First-principles data

The (001) facet of KPtVO4 (C2/m) was studied in r2SCAN+rVV10, where its surface energy equals 0.35 J/m2. Within HSE06 with spin-orbit coupling where it matters, averaged at 300 K, over all directions, AgZnBeAlTe4 (P222) is found to have a mean hole mass in HSE06 of 0.41 mₑ. LiP3H2 (P6122) was studied in HSEsol, where its theoretical band gap equals 2.57 eV. Within DFT-r2SCAN, Dy4Sn3O12 (P-1) is found to have a density of 8.01 g/cm³ and an energy above competing phases of 41 meV/atom. Ra3Pb2O3 (P4/nmm) was studied in r2SCAN+rVV10, where its formation energy equals -1.93 eV/atom. The (01-12) facet of NaSnP (R-3m) was studied in r2SCAN+rVV10, where its surface energy equals 0.72 J/m2. YNi2 (P6/mmm) was studied in DFT (LDA), where its density equals 7.13 g/cm³, its energy above competing phases equals 84 meV/atom and its states at Fermi level equals 1.25 per eV per atom. Ti5BSb3 (P63/mcm) was studied in DFT-PBEsol, where its volume equals 16.3 Å³/atom. La5V2O12 (C2) was studied in r2SCAN+U, where its density equals 5.73 g/cm³ and its energy above competing phases equals 26 meV/atom. HoPt3 (Pm-3m) was studied in DFT-r2SCAN, where its density equals 18.40 g/cm³, its energy above competing phases equals -108 meV/atom and its states at Fermi level equals 0.72 per eV per atom. Within DFT-r2SCAN, TaVO5 (Pnma) is found to have a bulk modulus of 51 GPa. ordered Hf0.8Ti0.2N (R-3m) was studied in DFT-r2SCAN, where its shear modulus equals 171 GPa and its Young's modulus equals 426 GPa.